[r2SCAN+SOC] Co4ZrY in F-43m, no. 216: spin contribution to the magnetization = 0.47 T